Simulation summary

Crystal  Case  Theory  Remark  Change in adsorption energy from the clean surface (positive if weaker) [eV]
Ru(dmpd)2 adsorbed on Ru(10-15) precovered with 5.9 CO per nm²  1.69 nm² cell, dmpd: 2,4-dimethylpentadienyl  rev-vdW-DF2  this method missed its lab check on clean surfaces; an adsorbed state may be short-lived; it binds differently on the clean surface  1.15